CrSbF6 [R-3] / PBEsol0 (remark: without LO-TO splitting) / top optical phonon: 607 cm-1